Computed values

Task: estimate the DFT (r2SCAN) result for cubic NaMgSb [No. 216].
Answer: hole mass (harmonic mean over directions) 0.288 m_e

Task: estimate the TASK result for cubic KNaCaSn [No. 216].
Answer: hole mass (harmonic mean over directions) 0.518 m_e

Q: What does DFT (PBEsol) give for monoclinic AgCdAlS$_{3}$ [No. 8] (remark: doubtful)?
A: The hole mass (harmonic mean over directions) is 1.090 m_e.

Task: estimate the DFT (r2SCAN) result for CaMgAsN3 [P21].
Answer: hole mass (harmonic mean over directions) 2.041 m_e, highest zone-centre vibration of the computed cell 840.7 cm⁻¹ and energy of mixing from Mg2AsN3 and Ca2AsN3 in the Cmc21 structure -1.718 meV/atom